Simulation summary

With r2SCAN, we obtain for a Zn atom (bonded to 4 O; to 5 O without the defect; 2.58 Å from the defect) at an O vacancy (charge 0; the missing O was bonded to 1 In and 3 Zn; nearest metals In at 1.6 Å, Zn at 1.8 Å, Zn at 2.2 Å, Zn at 2.6 Å and In at 3.2 Å) in InGaZnO4 with an amorphous structure (remark: such values missed their lab check; a learned potential made the glass) a ⁶⁷Zn NQCC (C_Q) of -25.8 MHz and an EFG tensor asymmetry of 0.36.
Calculations on a Zn atom (neighbours O at 2.05, 2.11, 2.18, 2.23 and 2.26 Å; H at 1.80 Å; nearest metal Zn at 2.86 Å; 1.77 Å from the defect) at an O vacancy holding one H (charge +1; as H on metal; the missing O was bonded to 2 In and 2 Zn; nearest metals Zn at 1.8 Å, In at 2.1 Å, In at 2.5 Å, Zn at 2.6 Å and In at 3.1 Å) in amorphous In-Ga-Zn oxide (In:Ga:Zn = 3:1:2) with HSE06 on r2SCAN geometries (remark: such values missed their lab check; a learned potential made the glass; the sign means little, as η is near 1) yield a ⁶⁷Zn NQCC (C_Q) of 10.2 MHz and an EFG tensor asymmetry of 0.98.
Calculations on a Zn atom (bonded to 4 O; 3.28 Å from the defect) at an O vacancy (charge +2; the missing O was bonded to 1 In and 3 Zn; nearest metals In at 2.3 Å, Zn at 2.4 Å, Zn at 2.5 Å, Zn at 2.7 Å and Zn at 3.3 Å) in In-Zn-O in the amorphous phase (In:Zn at. ratio 1:2) with r2SCAN (remark: such values missed their lab check; a learned potential made the glass) yield a ⁶⁷Zn NQCC (C_Q) of 9.4 MHz and an EFG tensor asymmetry of 0.76.
Calculations on a Zn atom (bonded to 4 O at 1.90 to 2.03 Å) (the higher in coupling of 2 such) in amorphous mixed oxide of indium, gallium and zinc in the atomic proportions 1:1:2 (quenched, defect-free, sample ID 1) with HSE06 on r2SCAN geometries (remark: such values missed their lab check; a learned potential made the glass) yield a ⁶⁷Zn NQCC (C_Q) of 20.1 MHz.
Calculations on a Zn atom (bonded to 4 O; 3.96 Å from the defect) at interstitial H (charge -1; as a hydroxyl; nearest metals In at 2.4 Å, Zn at 2.5 Å, Zn at 2.6 Å, Zn at 2.8 Å and Zn at 2.9 Å) in In-Zn-O in the amorphous phase (In:Zn at. ratio 1:3) with r2SCAN (remark: such values missed their lab check; a learned potential made the glass; it may ionize in a larger cell; metals trap two of the electrons, and in HSE06 such forms are almost never as stable as charge +1; includes a lasting rearrangement of the glass) yield a ⁶⁷Zn NQCC (C_Q) of -27.7 MHz and an EFG tensor asymmetry of 0.74.